PET-OMat-S (machine-learned potential) gives NiAs-type NiTe (space group P63/mmc) (uniaxial [0001] strain of -3%, laterally clamped) a softest optical mode frequency at q = 0 (negative if unstable) of 100.8 1/cm.
PET-OMAD-S (machine-learned potential) gives Ag2TiZn (space group Fm-3m) (remark: without LO-TO splitting) an ω_max(Γ) of 215 1/cm.